We ran RPBE//rev-vdW-DF2 on the reaction CH3CH2OH* → CH2CH2OH* + H* on Ru(0001) precovered with 2.9 PF3 per nm² (1.02 nm² cell) (remark: not checked against measurements) and found that its reaction energy relative to isolated adsorbed species, without coadsorbate interactions is 0.28 eV. When the reaction Si-O + HCl → Si-Cl + H-O of one molecule with one Si-O bond in amorphous SiO2 of ordinary density, built by bond switching (mean over 3 typical bonds) is calculated with r2SCAN+rVV10 (remark: this method missed its lab check on reaction energies; the glass is a bond-switching model; at some sites the attacked bond doesn't fully break), the ΔE$_r$ with respect to the isolated gas molecule and the empty glass host (exothermic if < 0) is 1.16 eV. We ran r2SCAN+rVV10//rev-vdW-DF2 on the Langmuir–Hinshelwood step Ni(tmeda)Cl$_2$* + Al(CH$_3$)$_2$* → Ni(tmeda)Cl* + Al(CH$_3$)$_2$Cl* on Al-terminated Ni$_2$Al$_3$(10$\bar{1}$1) (tmeda: tetramethylethylenediamine) (remark: this method puts whole depositions too far uphill) and found that its reaction energy relative to isolated adsorbed species, without coadsorbate interactions is -0.47 eV. We ran rev-vdW-DF2 on the decomposition of chemisorbed or physisorbed AlH(CH$_3$)F to surface-bound AlH(CH$_3$) and F on Al/Ru-terminated RuAl(110) (remark: this method puts whole depositions too far uphill) and found that its reaction energy relative to isolated adsorbed species, without coadsorbate interactions is 0.50 eV.